DFT results

ZnGaInO$_4$ in P2/m, Mn at the Ga position (MnGa), cation-ordered structure, lowest-energy configuration for each charge state; DD-r2SCAN (remark: the supercell may bias an open shell's anisotropy; not checked against measurements); dE_f/dε for biaxial strain in the (001) plane, tension positive, q = 0 -84 meV/%; strain derivative of the defect formation energy under uniaxial tension along [100], charge state 0 -21 meV/%
the gas-phase reaction SiH2Et2 → SiH2Et + Et; a collision-limit estimate on r2SCAN-D4//PBE0-D3(BJ) (remark: not checked against measurements); maximum possible log10 k∞ at 200 °C, k∞ in s⁻¹ -15.6; maximum possible log10 k∞ at 300 °C, k∞ in s⁻¹ -9.3; maximum possible log10 k∞ at 400 °C, k∞ in s⁻¹ -4.9